| compound | space group | system | theory | remark | result |
|---|---|---|---|---|---|
| Ga3AlP4 | P-43m, no. 215 | platinum-on-aluminum substitution (Pt_Al), an ordered alloy | DD-RSH-CAM | a lower state may be missing; a charge may not be stable | emission width at 300 K (electron capture at charge 0) 0.26 eV |
| bare Al(111) | - | ordered monolayer of the carboxylic acid C7HF5O2 (R-COOH → RCOO* + ½ H2, R = pentafluorophenyl), 4.15 molecules per nm², 2 per cell | optB88-vdW on rev-vdW-DF2 geometries | this kind of calculation missed its lab check; such changes were mostly too negative; noisy by about 0.05 eV; a thicker slab binds a little more weakly | change in work function on coating 0.32 eV |
| Si(OH)3-SiH2F + HO2⁻ reaction in water (Si–Si bond oxidation, silicon cluster model) | - | 3 further explicit waters, etchant at 1 mol/L, multistep oxidation | ωB97M-V/SMD//B3LYP-D4 | this method missed its lab check; the change with temperature is unreliable | Gibbs energy barrier at 80 °C (largest rise from the reactants or any minimum reached first) 33.3 kJ/mol; log10 of the Eyring rate per bond in s⁻¹ (80 °C, 1 mol/L of etchant) 7.9 |
| Sn diffusion in the fcc Rh matrix, away from grain boundaries | - | - | RPBE | the same calculation in r2SCAN missed its lab check | energy of the substitutional Sn above the most stable state of Sn there 0.00 eV; energy of the pair of substitutional Sn and a vacancy on Rh sites above the most stable state of Sn there 1.39 eV |
| bare GaAs (110) substrate | - | surface Ga atom (bonded to 2 As, and to 2 O of the adsorbate; 0.3 Å below the adsorbate-free surface's top heavy atom) beside intact adsorbed RuO4, coverage 0.74 per nm² | r2SCAN+rVV10 | partly dissociated, with a bond stretched by over 18%; a bond of the surface opens | shortest bond length Ga-As 2.40 Å; longest bond length Ga-As 2.42 Å; shortest bond length Ga-O (to the adsorbate) 1.89 Å; longest bond length Ga-O (to the adsorbate) 1.96 Å |
| clean Ta(110) surface | - | surface Ta atom (bonded to 10 Ta, and to F of the adsorbate; level with the adsorbate-free surface's top heavy atom; one of 5 alike) beside reacted SiF4 (split into F3Si (on Ta) and F (on Ta)), coverage 0.81 per nm² | RPBE ΔSCF on r2SCAN+rVV10 geometries | its lab check passed, but had no case like this; other products may be lower | core-level Ta 4f7/2 binding energy (from the Fermi level, calibrated to one measured line) 22.18 eV; core-level Ta 4f7/2 binding-energy shift (relative to the substrate's own line) 0.61 eV |
| vacancy on the Ga site near the interface of Al2SiO5 and GaN (0001) | - | 6.1 Å into the GaN from interface 1, the Ga face, (0001), of GaN against Al2SiO5, at a site bonded to 4 N | HSE06 | one site in one model; this method missed its lab check | isotropic N-14 hyperfine coupling of the atom with the most spin (charge state -2) 37.0 MHz |
| rutile SnO2 | - | tin vacancy defect complexed with a niobium-on-tin substitution (v_Sn–Nb_Sn), in its lowest form at each charge | HSE06 | the supercell may bias an open shell's anisotropy; not checked against measurements | lowest principal value of the elastic dipole (positive if it expands the crystal) (charge -2, Fermi level at the valence band top) 2.0 eV; middle principal value of the elastic dipole (positive if it expands the crystal) (charge -2, Fermi level at the valence band top) 7.1 eV; highest principal value of the elastic dipole (positive if it expands the crystal) (charge -2, Fermi level at the valence band top) 13.8 eV |
| gas-phase abstraction Ru(chd)(CO)3 + Br → Ru(cyclo[CH2CHCHCHCHCH])(CO)3 + HBr | - | chd: 1,3-cyclohexadiene | ωB97M-V//ωB97X-D3(BJ) | - | Eckart tunneling factor at the highest transition state (100 °C) 1; Eckart tunneling factor at the highest transition state (200 °C) 1; Eckart tunneling factor at the highest transition state (300 °C) 1; Eckart tunneling factor at the highest transition state (400 °C) 1 |
| Al2O3 on Al0.25Ga0.75N(0001) | - | O atom (bonded to 2 Al at 1.82 to 1.86 Å and 1 Ga at 2.06 Å; 2.8 Å from the defect's centre; 0.8 Å into the amorphous Al2O3 from the interface at the Ga face (0001) of Al0.25Ga0.75N) at an N vacancy with added F (charge 0; 0.6 Å into the Al0.25Ga0.75N from the interface at the Ga face (0001) of Al0.25Ga0.75N) in a stack | r2SCAN ΔSCF on HSE06 geometries | atoms' shifts narrowly missed their lab check; one small model of the interface; the glass has partly ordered | core-level O 1s binding-energy shift (relative to the same atom without the defect) -0.38 eV |
| uncoated wurtzite-phase ZnO (10-10) | - | ordered monolayer of the phosphonic acid C11H25O4P (R-PO(OH)2 → RPO3H* + H*, R = 11-hydroxyundecyl, H* on a surface anion), 3.98 molecules per nm², 2 per cell | optB88-vdW on rev-vdW-DF2 geometries | not checked against measurements; a proton has passed between the heads, so the equation gives their average form | reaction energy per molecule (from the uncoated surface and the gas, negative if favourable) -4.32 eV |
| interstitial Ge in amorphous WSi2 | - | relaxed from the largest voids, mean over sites | PBEsol on r2SCAN geometries | the same calculation in r2SCAN missed its lab check; a learned potential made the glass; other atoms move most in some hops; single hops understate the barrier to diffusion | barrier of the easiest single hop 0.80 eV; solution energy at the easiest hop's saddle (against bulk Ge) 1.69 eV |
| gallium zinc oxide (amorphous, 5 Ga per 1 Zn) | - | O atom (neighbours Ga at 1.84 Å (which has 4 O), Ga at 1.90 Å (5 O), Ga at 1.94 Å (4 O); 1.95 Å from the defect) at an O vacancy with one H 4.0 Å away (charge +1; as H on metal; the missing O was bonded to 3 Ga; the metals nearest to the vacant site are Ga at 1.7 Å, Ga at 2.1 Å, Ga at 2.4 Å, Ga at 3.0 Å and Ga at 3.4 Å) | r2SCAN ΔSCF | not checked against measurements; a learned potential made the glass; includes a lasting rearrangement of the glass; without the cell's charged background, about 0.2 eV higher per unit of positive charge | core-level O 1s binding-energy shift (relative to its element's mean in the defect-free film) 0.25 eV |
| the reaction Mo(CO)6* → Mo(CO)5* + CO* on Si-terminated tetragonal MoSi2(112) precovered with 4.8 CH3 per nm² | - | 1.65 nm² cell | r2SCAN+rVV10//rev-vdW-DF2 | the same calculation in rev-vdW-DF2 missed its lab check on clean surfaces' barriers; the surface itself rearranges; the layer rearranges into a higher form than its reference, and a lower one may exist; it binds differently on the clean surface | energy of the transition state less that on the clean surface, both relative to the gas 2.47 eV |
| Nb substituting for Hf in a stack of amorphous HfO2 sandwiched between TiN(001) electrodes, with 5.2 nm⁻² of excess O | - | 2.6 Å from the electrode's outer plane at interface 1, at a site bonded to 1 N + 7 O, 8.6×10¹³ per cm² | r2SCAN | one site in one model; only its sign was checked against measurements | shift of the electron barrier (positive if the effective work function rises) -0.15 eV |
| wurtzite GaN with Mg on 16.7% of the cation sites and Sn on 16.7% of the cation sites | - | stress-free, one quasi-random Ga32Mg8Sn8N48 cell, single domain | HSE06 | not checked against measurements | elastic constant C11 308 GPa; elastic constant C12 120 GPa; elastic constant C13 93 GPa; elastic constant C33 316 GPa; elastic constant C44 84 GPa |
| α-cristobalite SiO2(101) with 4.9 single silanols per nm² | - | C atom (in C8H23OSb2Si2; bonded to 3 H and C) of the adsorbed product of the step O-Sb(OEt)2* + Sb(SiMe3)3 → O-Sb(OEt)(Sb(SiMe3)2)* + SiMe3(OEt) (earlier: Sb(OEt)3 binds at O-H and loses OEt as EtOH), coverage 0.61 per nm² | r2SCAN on r2SCAN+rVV10 geometries | the product may have lower forms; less sure, as electrons probably drifted into a level that the hole pulls down | Bader charge of C (with the core hole, counting its charge) -1.10 e; adsorbate's gain of Bader electrons with the core hole (which overstates the charge transfer) 0.05 |
| Si-on-Al substitutional defect near the amorphous Al2O3/amorphous InGaZn4O7 heterointerface | - | 5.2 Å into the amorphous Al2O3 from interface 1, at a site bonded to 4 O | r2SCAN | one site in one model; shallow levels aren't counted | stable charge across the gap of amorphous InGaZn4O7 1 e |
| bare InP(110) | - | etch step CH3F(g) → CH3 (on 1 P) + F (on 1 In) (CH3F breaking its C-F bond), 1.47 nm² cell | rev-vdW-DF2//r2SCAN+rVV10 | not checked against measurements | adsorption energy before reaction (negative if bound) -0.36 eV; reaction energy (from the separated reactants to the product) -1.47 eV |
| Hf monomer at an A step, the kind with square microfacets, on Hf(0001) | - | - | transition-state theory on PBEsol | the same calculation in r2SCAN+rVV10 missed its lab check on barriers; the search for paths was incomplete | rate per path of hopping along the step's foot (25 °C) 5.5 s⁻¹; rate per path of hopping along the step's foot (100 °C) 1200 s⁻¹; rate per path of hopping along the step's foot (250 °C) 560000 s⁻¹; rate per path of hopping along the step's foot (400 °C) 1.7e+07 s⁻¹ |
| SiH3Cl on the Si-terminated (10-12) surface of NbSi2 precovered with 6.5 Br/nm² | - | 1.53 nm² cell | rev-vdW-DF2 | this method missed its lab check on clean surfaces; the surface itself rearranges; an adsorbed state may be short-lived; it binds differently on the clean surface | change in adsorption energy from the clean surface (positive if weaker) 0.71 eV |
| substitutional Mo on Si sites at the MoSi2(110)/TiN(111) interface (tetragonal MoSi2, Ti-terminated TiN) | - | one antisite atom per 0.71 nm², matched at 4:9 surface cells, rotated by 0.1°, TiN strained by 0.9% and 0.6% | r2SCAN | not checked against measurements; an idealized interface, with no sites tried inside the TiN; the conductor would break within itself first | free-surface segregation energy from a substitutional site in bulk MoSi2 (negative if bound) (antisite atom on the TiN fracture surface) -0.50 eV |
| layered hexagonal ZnO doped with 8.33 cat% Be, held flat | - | clamped to the wurtzite phase's (0001) plane at +3% biaxial strain, one quasi-random Zn44Be4O48 cell | r2SCAN+rVV10 | - | mean Bader charge of Zn 1.31 e; mean Bader charge of Be 1.76 e; mean Bader charge of O -1.35 e |
| free-standing (001) slab of antipolar orthorhombic (Pbca) HfO2 with 6 cation layers | - | indexed on a 10.0 × 5.2 × 5.0 Å cell, bare, doped with 2 Gd for Hf and 1 O vacancy per 52 Å² cell, dopants in the outermost cation layer | PBEsol on r2SCAN+rVV10 geometries | the same calculation in r2SCAN+rVV10 missed its lab check; includes a rearrangement of a face with the dopants in the middle | segregation energy from the film's middle (negative if favorable) -0.623 eV per Gd |
| 4H-SiC | P63mc | Re on Si's site, 4H polytype, charge +1, spin 1, on the quasi-cubic site of Si, about C3v symmetry, nucleus: Re with 4 C at 1.97 to 1.99 Å, part of the defect and with the most spin | r2SCAN on HSE06 geometries | transition-metal guests' couplings missed their lab check; the orbital term is left out, and may be large | axial ¹⁸⁷Re hyperfine coupling b (A∥ = a + 2b) 14.6 MHz |
| monoclinic ZrO2 | P2_1/c, no. 14 | hydrogen at an interstitial site complexed with a niobium-on-zirconium substitution (H_i–Nb_Zr), in its lowest form at each charge | HSE06 | not checked against measurements | lowest principal value of the elastic dipole (positive if it expands the crystal) (charge 0) -5.7 eV; middle principal value of the elastic dipole (positive if it expands the crystal) (charge 0) -2.3 eV; highest principal value of the elastic dipole (positive if it expands the crystal) (charge 0) -0.3 eV |
| carbon at the Σ13 (431)[-111] symmetric tilt boundary of body-centered cubic W | - | one solute atom per 1.02 nm² | r2SCAN | not checked against measurements | free-surface segregation energy from an interstitial site in bulk W (negative if bound) (solute left where the cleavage finds it) -2.09 eV |
| N vacancy close to the GaN(1-100)/Si3N4 interface | - | 0.5 Å into the GaN from interface 2, at a site bonded to 3 Ga + 1 Si | TASK | one site in one model; includes a wider rearrangement of the stack; involves a charge at which the stack's own anions bond to each other; not converged with the cell's size; the same calculation in HSE06 missed its lab check | effective correlation energy U (charge +2) -1.24 eV |
| Ga2O3 in the amorphous phase | - | Ga atom (bonded to 4 O; to 5 O without the defect; 2.05 Å from the defect) at an O vacancy (charge 0; the missing O was bonded to 3 Ga; nearest metals Ga at 1.6 Å, Ga at 1.8 Å, Ga at 2.1 Å, Ga at 3.1 Å and Ga at 3.3 Å) | r2SCAN | such values missed their lab check; a learned potential made the glass | quadrupole coupling C_Q of ⁷¹Ga 20.1 MHz; field-gradient asymmetry η 0.55 |
| rock-salt GaN co-doped with 8.33 at.% Mg and 8.33 at.% Ge (cation basis) | - | stress-free, one quasi-random Ga40Mg4Ge4N48 cell | HSE06 on r2SCAN+rVV10 geometries | the same calculation in r2SCAN+rVV10 missed its lab check | energy relative to the wurtzite phase 820.4 meV per formula unit |
| Ta3N5 glass | - | one Ar atom, at one cell's bottleneck, in a ring of 5 Ta and 5 N atoms, centred 1.68 Å from the nearest atom of the undisturbed glass, closest contact Ar to N 2.50 Å, at the transition state | r2SCAN+rVV10 | a learned potential made the glass; bonds of the glass change; a lower path may be missing | Bader charge of Ar -0.08 e; largest displacement of an atom of the glass 1.24 Å; strain energy of the glass 2.45 eV; strain energy that stays once the gas is removed 0.32 eV |
| bare Cu2O (111) substrate | - | surface Cu atom (bonded to H and O, and to Si of the adsorbate; 0.6 Å below the adsorbate-free surface's top heavy atom) beside reacted SiH4 (split into SiH3 (on Cu and O) and H (on Cu)), coverage 0.81 per nm² | r2SCAN ΔSCF on r2SCAN+rVV10 geometries | its lab check passed, but had no case like this; another termination may be more stable; the surface is metastable, as it has a lower form; includes a rearrangement of the slab; other products may be lower; less sure for a transition metal in a compound | core-level Cu 2p3/2 binding-energy shift (relative to the substrate's own line) 0.71 eV; initial-state part of the Cu 2p3/2 shift (relative to the substrate's own line) 0.13 eV; final-state (screening) part of the Cu 2p3/2 shift (relative to the substrate's own line) 0.58 eV |